First-principles data

1. OsO2Cl (P4/mmm): DFT (PBEsol) average volume per atom 16.9 A^3/atom
2. La2AgSBr5 (Pm): r2SCAN meta-GGA ρ 5.05 g/cm³, E_coh per atom 4.17 eV atom⁻¹
3. BaAc₂PtO₅ (Pnma): r2SCAN meta-GGA magnetic moment 0.00 Bohr magnetons per atom
4. Cu₃MgS₈ (P2₁), wavelength: 633, thickness: 10: r2SCAN meta-GGA 633 nm reflectivity contrast between light polarizations 5 points, mean absorption cross section per unit volume of a small sphere in water at wavelengths from 400 to 700 nm 9.2 μm² per μm³, mean absorption cross section per unit volume of a small sphere in water at wavelengths from 700 to 1350 nm 25.2 μm² per μm³, average interband ε2 from 800 to 2500 nm 14.5
5. chalcopyrite-type zinc germanium phosphide: r2SCAN meta-GGA calculated EP at the smallest direct gap 0.00 eV, calculated blueshift of the optical absorption onset from the electronic band gap 0.54 eV
6. Li₂MgSe₂ (P-3m1): r²SCAN+rVV10 εs 11.4
7. Na₂BaOsH₆ (F-43m): r2SCAN meta-GGA ρ 5.14 g/cm³, formation energy with respect to competing phases 22 meV/atom, E_coh per atom 3.08 eV atom⁻¹
8. AgIF₂ (R-3m): r²SCAN+D4 ρ 5.32 g/cm³, formation energy with respect to competing phases 206 meV/atom